formula & symmetry & system & method & remark & result \\
\hline
CaBe$_{2}$As$_{2}$ & P$\bar{3}$m1, No. 164 & neutral V$_{\mathrm{As}}$, calculated in a cell of 45 atoms & r²SCAN & doubtful: the moment doesn't fit the electron count, so bands are partly filled on this k-mesh & net spin moment of the cell 0.500 μB; largest spin moment on one atom 0.025 μB \\
HfGeSi$_{4}$N$_{8}$ & I$\bar{4}$, No. 82 & neutral V$_{\mathrm{Si}}$, calculated in a cell of 28 atoms & PBE & - & net spin moment of the cell 4 μB; largest spin moment on one atom 0.858 μB \\
ilmenite-type LiNbO3 & R-3 & Zr substituting for Nb, 1 in 8 & PBEsol & - & net spin moment of the cell 0.996 μB; largest spin moment on one atom 0.068 μB \\
InAl$_{2}$N$_{3}$ & Cmc2$_{1}$, No. 36 & neutral V$_{\mathrm{Al}}$ (site 1 of 2), calculated in a cell of 24 atoms & mBJ & - & net spin moment of the cell 3 μB; largest spin moment on one atom 0.578 μB \\
hexagonal barium titanium oxide & - & In$_{\mathrm{Ti}}$ (site 2 of 2), substitution level 1/6 & LDA & doubtful: the moment doesn't fit the electron count, so bands are partly filled on this k-mesh & net spin moment of the cell 0.879 μB; largest spin moment on one atom 0.085 μB \\
YScIn2Al2N6 & P3m1 & neutral Al vacancy (site 2 of 2), 36-atom cell & PBEsol & doubtful & net spin moment of the cell 0.386 μB; largest spin moment on one atom 0.066 μB \\
NaMnAs & P4/nmm, No. 129 & neutral Na$_{\mathrm{As}}$, calculated in a cell of 24 atoms & PBEsol & - & net spin moment of the cell 0.001 μB; largest spin moment on one atom 3.337 μB \\
HfSSe & - & neutral V$_{\mathrm{Hf}}$ (next to 4 S and 2 Se) in a sheet, calculated in a cell of 36 atoms & AM05 & doubtful: the moment doesn't fit the electron count, so bands are partly filled on this k-mesh & net spin moment of the cell 1.521 μB; largest spin moment on one atom 0.448 μB \\
TiCrN$_{2}$ & P4/mmm, No. 123 & Ni$_{\mathrm{Cr}}$, substitution level 1/8 & PBEsol & doubtful: two programs disagree under PBEsol & net spin moment of the cell 17.94 μB \\
MgCoO$_{2}$ & Pc, No. 7 & neutral Mg$_{\mathrm{i}}$, calculated in a cell of 32 atoms & PBEsol & - & net spin moment of the cell 0.000 μB; largest spin moment on one atom 2.175 μB \\
ZrTiP2Cl2 & - & Ga substituting for Ti in a sheet, 1 in 6 & PBEsol & - & net spin moment of the cell 1 μB; largest spin moment on one atom 0.099 μB \\
ordered Sn$_{0.5}$GeSi$_{1.5}$N$_{4}$ & Pm, No. 6 & neutral V$_{\mathrm{N}}$ (site 8 of 8), calculated in a cell of 28 atoms & PBEsol & doubtful & net spin moment of the cell 0.499 μB; largest spin moment on one atom 0.062 μB \\
beta-pearl ash & - & neutral Cu$_{\mathrm{i}}$, calculated in a cell of 36 atoms & PBEsol & - & net spin moment of the cell 1 μB \\
4H-silicon carbide & - & neutral V$_{\mathrm{C}}$ (site 1 of 2), calculated in a cell of 72 atoms & PBE & doubtful & net spin moment of the cell 2 μB \\
Mg$_{2}$ZnO$_{3}$ & P$\bar{6}$m2, No. 187 & Cu$_{\mathrm{Mg}}$ (site 2 of 3), 25% Cu substitution & TPSS & - & net spin moment of the cell 1 μB; largest spin moment on one atom 0.623 μB \\
thorite (thorium orthosilicate) & - & neutral V$_{\mathrm{Th}}$, calculated in a cell of 36 atoms & r2SCAN+D4 & - & net spin moment of the cell 4 μB; largest spin moment on one atom 0.397 μB \\
ordered Ga$_{0.5}$Al$_{0.5}$N & P4/mmm, No. 123 & neutral V$_{\mathrm{Ga}}$, +0.8% biaxial strain in the (001) plane, 32-atom supercell & LDA & doubtful: the moment doesn't fit the electron count, so bands are partly filled on this k-mesh & net spin moment of the cell 1.271 μB; largest spin moment on one atom 0.129 μB \\
HfSnS$_{4}$ & P$\bar{3}$m1, No. 164 & Nb$_{\mathrm{Hf}}$, substitution level 1/4 & vdW-DF-cx & doubtful & net spin moment of the cell 0.939 μB; largest spin moment on one atom 0.540 μB \\
Sn$_{3}$S$_{2}$Se$_{4}$ & P3m1, No. 156 & Cl$_{\mathrm{S}}$ (site 2 of 2), 25% Cl substitution & PBE+D3(BJ) & doubtful & net spin moment of the cell 0.278 μB; largest spin moment on one atom 0.078 μB \\
CdZnO2 & P3m1 & N substituting for O (next to 3 Cd and 1 Zn), under -2.4% of biaxial strain in the (0001) plane (on the ordered crystal's own axes), 25% N & MS2 & doubtful & net spin moment of the cell 1 μB; largest spin moment on one atom 0.342 μB \\
ordered Na$_{0.5}$Li$_{0.5}$TaO$_{3}$ & R3, No. 146 & neutral V$_{\mathrm{Li}}$, calculated in a cell of 40 atoms & r²SCAN & - & net spin moment of the cell 0.991 μB; largest spin moment on one atom 0.079 μB \\
rutile ZnF2 & P42/mnm & neutral Zn vacancy, 24-atom cell & PBE & - & net spin moment of the cell 1.986 μB; largest spin moment on one atom 0.182 μB \\
Zr3N2O3 & Cmc21 & C substituting for N (4-fold site), 25% C & PBE & - & net spin moment of the cell 1 μB; largest spin moment on one atom 0.338 μB \\
β-Si3N4 & P63/m & neutral N vacancy (site 2 of 2), 28-atom cell & r²SCAN & - & net spin moment of the cell 0.999 μB; largest spin moment on one atom 0.111 μB \\
gallium antimonide (GaSb) & P3m1, No. 156 & neutral V$_{\mathrm{Ga}}$, calculated in a cell of 36 atoms & SCAN & doubtful & net spin moment of the cell 0.250 μB; largest spin moment on one atom 0.028 μB \\
Mg3Cd3SeTe5 & P3m1 & In substituting for Cd (site 2 of 3), 11.1% In & PBEsol+D3(BJ) & doubtful & net spin moment of the cell 0.332 μB; largest spin moment on one atom 0.049 μB \\
spinel cadmium gallate & Fd$\bar{3}$m, No. 227 & Zn$_{\mathrm{Ga}}$, substitution level 1/8 & LDA & - & net spin moment of the cell 1 μB; largest spin moment on one atom 0.132 μB \\
ordered Al$_{0.75}$Ga$_{0.25}$P & P$\bar{4}$3m, No. 215 & neutral V$_{\mathrm{Ga}}$, calculated in a cell of 32 atoms & PBE & doubtful: the moment doesn't fit the electron count, so bands are partly filled on this k-mesh & net spin moment of the cell 1.889 μB; largest spin moment on one atom 0.170 μB \\
ordered Mg$_{0.75}$Zn$_{0.25}$F$_{2}$ & C2/m, No. 12 & Na$_{\mathrm{Mg}}$ (site 2 of 2), 8.33% Na substitution & PBEsol & - & net spin moment of the cell 1 μB; largest spin moment on one atom 0.110 μB \\
gold monoiodide (AuI) & P4$_{2}$/ncm, No. 138 & Te$_{\mathrm{I}}$, biaxial ε$_{∥}$ = +3% on (001), 6.25% Te & PBE+D3(BJ) & doubtful: the moment doesn't fit the electron count, so bands are partly filled on this k-mesh & net spin moment of the cell 0.768 μB; largest spin moment on one atom 0.209 μB \\
ordered Ga$_{0.6}$Al$_{0.4}$As$_{0.8}$Sb$_{0.2}$ & Cm, No. 8 & Pb$_{\mathrm{Ga}}$ (site 1 of 3), substitution level 1/9 & LDA & doubtful & net spin moment of the cell 0.000 μB; largest spin moment on one atom 0.000 μB \\
scandium aluminate (ScAlO$_{3}$) & R3c, No. 161 & neutral H$_{\mathrm{i}}$, calculated in a cell of 70 atoms & r2SCAN+D3(BJ)-ATM & - & net spin moment of the cell 1 μB; largest spin moment on one atom 0.087 μB \\